Q: What does DFT (PBEsol) give for a neutral Mo-on-Cu antisite (next to 9 Al and 3 Mo) in NbMoCu2Al8 (P312) (36-atom cell, from the pure elements)?
A: The formation energy is -1.1 eV.

Q: What does hybrid DFT (HSE06) give for a Cs2KRhF6(110) slab (Fm-3m, cubic) (6.4 Å film)?
A: The theoretical bandgap is 4.4 eV.

Task: estimate the hybrid DFT (HSE06) result for a barium hexafluorostannate(001) slab (Fm-3m, cubic) (9.1 Å film).
Answer: theoretical E_g (direct) 7.731 eV

Task: estimate the DFT (r2SCAN) result for a Hf6GaSb2(10-10) slab (P-62m, hexagonal) (6.5 Å film).
Answer: surface energy γ 1.7 J/m^2

Task: estimate the PET-OMat-S (machine-learned potential) result for Pt substituting for In (site 2 of 2) in γ-InSe (R3m) (1 in 14) (remark: doubtful: it includes the strain energy of another functional's geometry).
Answer: substitution energy 1.9 eV

Task: estimate the MACE-MPA-0+D3(BJ) (machine-learned potential) result for MgZn3Ge2Si2O12 (P1).
Answer: V/N 11 Å3/atom

Task: estimate the DFT (r2SCAN) result for Ni-site Co (CoNi) in InNiSn (F-43m, cubic) (1 in 8).
Answer: average DOS within approximately ±0.4 eV of the Fermi level 0.405 states/eV per atom

Q: What does DFT (r2SCAN) give for a Zr3PtPd2Zn3(10-10) slab (P-62m, hexagonal) (6.2 Å film)?
A: The average nearest-neighbor distance is 2.634 Å, the film thickness (nucleus to nucleus) is 4.491 Å and the minimum atomic pair distance r_min is 2.573 Å.

Q: What does DFT (PBEsol) give for Rh-site Au (AuRh) (site 4 of 4) in RuRh7Pt4 (P-3m1, trigonal) (3.57% Au)?
A: The average DOS within approximately ±0.4 eV of the Fermi level is 1.429 states/eV per atom.

Task: estimate the DFT (r2SCAN) result for a neutral Ag-on-Hf antisite (AgHf) in HfPd2Ag (P4/mmm, tetragonal) (32-atom cell).
Answer: average DOS within approximately ±0.4 eV of the Fermi level 0.316 states/eV per atom

Task: estimate the MVS result for Se-site S (SSe) (site 3 of 3) in ZrMoSe3Te (P3m1, trigonal) (1 in 12).
Answer: average DOS within approximately ±0.4 eV of the Fermi level 0.354 states/eV per atom

Q: What does r2SCAN+D4 give for a BaSr2O3(100) slab (Immm, orthorhombic) (3.7 Å film)?
A: The conduction band minimum below the vacuum level is 0.9 eV.